Simulation summary

triclinic CuTiO2 (copper titanium oxide) [P-1, triclinic]
functional: r2SCAN+U
density: 4.98 g/cm³
energy above competing phases: 240 meV/atom
states at Fermi level: 0.07 per eV per atom

trigonal HfTa3Mn3Fe4Zn [P3m1, trigonal]
functional: DFT-r2SCAN
density: 11.61 g/cm³
energy above competing phases: 73 meV/atom
cohesive energy: 5.09 eV/atom
states at Fermi level: 0.75 per eV per atom

tetragonal AlTiTaN4 (aluminum titanium tantalum nitride) [I-4m2, tetragonal]
functional: DFT-r2SCAN
density: 7.07 g/cm³
cohesive energy: 6.24 eV/atom
states at Fermi level: 0.136 per eV per atom

rhombohedral InIrO (indium iridium oxide) [R-3, rhombohedral], NM calculation
functional: DFT-r2SCAN
density: 11.94 g/cm³
cohesive energy: 5.10 eV/atom
states at Fermi level: 0.365 per eV per atom

MnZn2 [P6/mmm]
functional: DFT-r2SCAN
density: 7.17 g/cm³
cohesive energy: 2.17 eV/atom
states at Fermi level: 0.303 per eV per atom

Rh2SbTe6 [Pnnm]
functional: r2SCAN+rVV10
density: 7.73 g/cm³
energy above competing phases: 55 meV/atom
cohesive energy: 3.59 eV/atom
states at Fermi level: 0.39 per eV per atom

tetragonal Be4As2S [P42/nmc, tetragonal]
functional: r2SCAN+rVV10
density: 3.54 g/cm³
energy above competing phases: 36 meV/atom
cohesive energy: 3.99 eV/atom

monoclinic Y4Ge (yttrium germanide) [P21/c, monoclinic], NM calculation
functional: DFT-r2SCAN
density: 4.79 g/cm³
cohesive energy: 4.48 eV/atom
states at Fermi level: 1.409 per eV per atom